Computed values

Br$_{6}$CsSbSr [P312, no. 149] was studied in r2SCAN+rVV10 shifted to the HSE06 gap, where its onset of direct absorption at 1 per μm equals 3.78 eV, its computed onset above band gap equals 0.01 eV, its onset of direct absorption at 10 per μm equals 3.91 eV, its direct absorption at 589 nm equals 0.00 per μm and its efficiency of an ideal solar cell 0.5 μm thick by direct absorption equals 0.3 %.
Within DFT (r2SCAN), BaFeNiAs2 [I-4m2] is found to have a shear modulus of 33.9 GPa, a Young's modulus of 86.9 GPa, a Poisson ratio of 0.28, a density of 6.48 g/cm³, a hydrostatic bulk modulus of 66.5 GPa and a universal anisotropy index of 0.75.